{"formula": "CrPS", "sg": "Pmn21", "xc": "r2SCAN+rVV10", "magnetic moment [Bohr magnetons per atom]": 1.0}
{"formula": "CsAuZn2", "sg": "R3m", "xc": "r2SCAN+rVV10", "magnetic moment [Bohr magnetons per atom]": 0.0}
{"formula": "ZnGa2ZrN4", "sg": "R3m", "xc": "PBEsol", "magnetic moment [Bohr magnetons per atom]": 0.0}
{"formula": "Be1 Li4 P2", "sg": "R3m", "xc": "HSE06", "magnetic moment [Bohr magnetons per atom]": 0.0}
{"formula": "B1 Bi1 F6", "sg": "Cm", "xc": "r2SCAN+rVV10", "magnetic moment [Bohr magnetons per atom]": 0.0}
{"formula": "Cs2LiScCl6", "sg": "Fm-3m", "xc": "r2SCAN+rVV10", "magnetic moment [Bohr magnetons per atom]": 0.0}
{"formula": "O3-NaRhO2", "xc": "r2SCAN", "magnetic moment [Bohr magnetons per atom]": 0.0}
{"formula": "K1 O9 Ta1 Ti3", "sg": "Pmn21", "xc": "r2SCAN", "magnetic moment [Bohr magnetons per atom]": 0.0}
{"formula": "Ac1 Au3 Ba2 Si3", "sg": "Amm2", "xc": "r2SCAN+rVV10", "magnetic moment [Bohr magnetons per atom]": 0.0}
{"formula": "Ge2As2Te", "sg": "Cmc21", "xc": "r2SCAN+D4", "magnetic moment [Bohr magnetons per atom]": 0.0}
{"formula": "B11 Bi4 Ga1 S24", "sg": "P1", "xc": "r2SCAN+rVV10", "magnetic moment [Bohr magnetons per atom]": 0.0}
{"formula": "Rh1 Sn2", "sg": "I4/mcm", "xc": "r2SCAN", "magnetic moment [Bohr magnetons per atom]": 0.0}
{"formula": "Al1 F6 Mg1 Na1", "sg": "R3", "xc": "r2SCAN", "magnetic moment [Bohr magnetons per atom]": 0.0}
{"formula": "AuSH", "sg": "Aem2", "xc": "r2SCAN+D4", "magnetic moment [Bohr magnetons per atom]": 0.0}
{"formula": "O1 Tl1 Y1", "sg": "P4/nmm", "xc": "r2SCAN+rVV10", "magnetic moment [Bohr magnetons per atom]": 0.0}
{"formula": "Cs1 S4 Y3", "sg": "R-3m", "xc": "r2SCAN", "magnetic moment [Bohr magnetons per atom]": 0.0}
{"formula": "Cu1 Mg1 Na1 Te2", "sg": "P3m1", "xc": "r2SCAN+rVV10", "magnetic moment [Bohr magnetons per atom]": 0.0}
{"formula": "K1 Mo6 S6", "sg": "P-6", "xc": "r2SCAN+rVV10", "magnetic moment [Bohr magnetons per atom]": 0.0}
{"formula": "Ba1 Hg1 Sn1", "sg": "P63/mmc", "xc": "r2SCAN+rVV10", "magnetic moment [Bohr magnetons per atom]": 0.0}
{"formula": "Ta3O7F", "sg": "Cmm2", "xc": "r2SCAN+rVV10", "magnetic moment [Bohr magnetons per atom]": 0.0}
{"formula": "As1 Ir1", "sg": "Pnma", "xc": "r2SCAN", "magnetic moment [Bohr magnetons per atom]": 0.0}
{"formula": "AlUO3", "sg": "Pm-3m", "xc": "r2SCAN+U", "magnetic moment [Bohr magnetons per atom]": 0.0}
{"formula": "Cl2 I3 K1", "sg": "Cmcm", "xc": "r2SCAN+rVV10", "magnetic moment [Bohr magnetons per atom]": 0.0}
{"formula": "Pd3Ag5Cd8", "sg": "Pm-3m", "xc": "r2SCAN", "magnetic moment [Bohr magnetons per atom]": 0.0}